Computed values

With r2SCAN meta-GGA, we obtain for the (0001) surface of In4C3 [R-3m] a work function φ of 3.08 eV.

With r2SCAN meta-GGA, we obtain for BaLa₂O₄ [Pnma, no. 62] a lattice thermal conductivity along the a axis at room temperature from the Boltzmann transport equation with r2SCAN of 1.50 W m-1 K-1, a phonon thermal conductivity along b at room temperature from r²SCAN Boltzmann transport calculations of 2.73 W m-1 K-1, a lattice thermal conductivity κ_L in the c direction at room temperature from the phonon BTE with the r2SCAN functional of 1.34 W m-1 K-1, a phonon mean free path at which the normalized cumulative κ_L reaches 0.5 (BTE with r2SCAN, T = 300 K) of 12.5 nm, an isotope-pure κ_ph at room temperature, averaged over directions (BTE, r2SCAN) of 1.86 W m-1 K-1 and a 4-phonon to total scattering rate ratio for heat-carrying modes (phonon BTE, r2SCAN, 300 K) of 17.5 %.

Calculations on Na₂Zn₂O₃ [P2₁/c, no. 14] with HSE06 hybrid DFT yield a calculated minimum direct energy gap of 2.70 eV, a volumetric mass density of 4.15 g/cm3 and an E_hull (compound itself excluded from the hull) of 5 meV atom⁻¹.

Calculations on Ag₂CdSnSeS₃ [Pc, no. 7] with HSE06 hybrid DFT yield a calculated E_gap of 1.41 eV.

Calculations on Ra₅MoN₅ [C2/m, no. 12] with Slack's formula on r2SCAN+rVV10's elastic constants yield a Slack-model lattice thermal conductivity κ_L at room temperature of 0.617 W m-1 K-1.

With r2SCAN meta-GGA, we obtain for zircon-type terbium orthovanadate a mean refractive index change per unit pressure of 2.91 10⁻³ per GPa, a maximum stress-optic constant C of 16.13 per TPa, a highest AO figure of merit for longitudinal acoustic waves of 3.03 10⁻¹⁵ s³/kg and a maximum n⁷p²/(ρv) for Brillouin scattering of 177.5 10⁻⁹ m² s/kg.

With derived from AMSET without the carriers' screening of phonons (r2SCAN's bands fitted to HSE06's, with spin-orbit coupling), and from the phonons' Boltzmann equation (r2SCAN+rVV10), we obtain for Tl₂MgSnTe₄ [I4̄2m, no. 121] a maximum p-type thermoelectric figure of merit at 600 K (κ_L scaled from 300 K) of 0.721.

Calculations on the (103) surface of Pd5B3 [I4/mcm] with r2SCAN meta-GGA (remark: perhaps lowered by a distortion) yield a surface formation energy of 0.99 J m-2.

Calculations on Ni₂GaS₃(101) surface [Cc, no. 9] with r2SCAN meta-GGA yield a surface formation energy of 0.59 J m-2.

With HSE06 hybrid DFT, we obtain for Ga₂AlAsSe₃ [Cm, no. 8] (temperature: 300) a lattice thermal conductivity along the most conductive direction at room temperature from the Boltzmann transport equation with HSE06 of 14.17 W m-1 K-1, an average isotopically pure lattice thermal conductivity at room temperature (BTE, HSE06) of 9.78 W m-1 K-1, a proportion of heat-carrying phonon scattering due to 4-phonon interactions at room temperature (Peierls-Boltzmann equation, HSE06 hybrid functional) of 15.0 %, a mean free path above which phonons carry half of the heat at room temperature (Boltzmann transport, HSE06) of 79.3 nm, a phonon thermal conductivity along a at room temperature from the BTE with HSE06 force constants of 7.91 W m-1 K-1 and a HSE06-BTE κ_l ∥ b at room temperature of 14.17 W m-1 K-1.

With G0W0 from r2SCAN, we obtain for Nb₆GaSn [Pm3̄, no. 200] a band narrowing at E_F from r2SCAN to G0W0 of 3 %, an occupied bandwidth from G₀W₀ on top of r²SCAN of 4.98 eV and a Z(E_F) from r2SCAN-based G0W0 of 0.721.

Calculations on TiAu₂ [I4/mmm, no. 139] with r2SCAN meta-GGA yield a volumetric mass density of 14.48 g/cm3, an E_hull (compound itself excluded from the hull) of -61 meV atom⁻¹, an E_coh per atom of 4.30 eV per atom and a D(E_F) of 0.41 per eV per atom.

Calculations on La₂InGe₂(301) surface [P4/mbm, no. 127] with r2SCAN+rVV10 yield a surface formation energy of 1.07 J m-2.

Calculations on Na₂N₂F [R3̄m, no. 166] with r2SCAN meta-GGA yield a ρ_ph(300 K) along the best-conducting direction (r2SCAN) of 34.77 μΩ·cm.

With r2SCAN meta-GGA, we obtain for NbVC(0001) surface [P3m1, no. 156] a surface formation energy of 2.61 J m-2.

With r2SCAN meta-GGA, we obtain for Sc₂TiO₅ [Cmc2₁, no. 36] an electronic contribution to the dielectric constant of 4.40, a wavenumber of the lowest optical phonon at the Γ point of 113 cm-1, a wavenumber of the highest vibrational mode at the Brillouin zone center with TO–LO splitting of 856 cm-1 and a mean wavenumber of the polar vibrational modes of 267 cm-1.

With phonons alone in r2SCAN, at 300 K, we obtain for MgCu2 [Fd-3m] an electron mean free path λ at room temperature (r2SCAN) of 18.6 nm.

With DFT (PBEsol), we obtain for LuAuS₂ [P6₃/mmc, no. 194] (temperature: 300) a phonon thermal conductivity κ_ph in the best heat-conducting direction at room temperature (Boltzmann transport, PBEsol functional) of 2.41 W m-1 K-1, a κ_l,avg (300 K, isotopically pure, BTE, PBEsol) of 2.13 W m-1 K-1, a 4ph share of the total scattering rate of heat-carrying phonons in a PBEsol phonon BTE calculation at room temperature of 18.2 %, a thermal-conductivity-weighted median phonon mean free path Λ_50 at room temperature (Boltzmann transport, PBEsol) of 7.2 nm, a κ_lat (a axis, 300 K, PBEsol BTE) of 1.97 W m-1 K-1 and a κ_ph,b (300 K, PBEsol BTE) of 1.97 W m-1 K-1.

Calculations on Zn₄Se₃S [R3m, no. 160] with r2SCAN meta-GGA yield a volumetric mass density of 5.02 g/cm3, an E_hull (compound itself excluded from the hull) of 9 meV atom⁻¹ and an E_coh per atom of 2.93 eV per atom.

Calculations on DyFeO3 [Pnma] (gap: own, wavelength: 248, period: 100, width: 30, height: 150) with Meep, on r2SCAN+U yield an ER of the wire-grid polarizer (WGP) at 248 nm of 13.2 dB and a wire grid polarizer transmission (248 nm) of 55 %.

In the lab, MgSe (phase not stated) shows a cohesive energy of 662 kJ/mol (heats of formation). In the lab, MgSe (rock salt, Fm-3m) shows a density of 4.21 g/cm³. With r2SCAN meta-GGA, we obtain for B3 magnesium selenide a volumetric mass density of 3.26 g/cm3, an E_hull (compound itself excluded from the hull) of 5 meV atom⁻¹ and an E_coh per atom of 3.59 eV per atom.

Calculations on YNiCuSi₂ [I4̄m2, no. 119] with r2SCAN, with independent particles yield a film extinction coefficient at 365 nm of 2.35 and a Re(ñ) of the film at 365 nm of 2.64.

With Boltzmann equation in r2SCAN, we obtain for wurtsalt ZnZrN₂ [P3m1, no. 156] a ratio of coherence conductivity κ_c to total lattice thermal conductivity κ_L at room temperature (BTE with the r2SCAN functional) of 3.00 %, a max/min LTC anisotropy at room temperature (DFT-r2SCAN + BTE) of 1.11, a worst-direction phonon thermal conductivity k_ph at room temperature (Boltzmann transport, r2SCAN) of 7.46 W m-1 K-1, a mean relative spectral width of the phonon modes at room temperature from Boltzmann transport theory at the r²SCAN level of 3.40 % and a mean phonon thermal conductivity at room temperature calculated with the r2SCAN functional of 8.02 W m-1 K-1.

Calculations on Y4BiSe2 [Cmcm] with HSE06, intrinsic part, bands filled at 300 K yield a σ_SH (HSE06) of -167 ħ/e S/cm and a HSE06 intrinsic SHC for a spin current polarized along its flow direction of 73 ħ/e S/cm.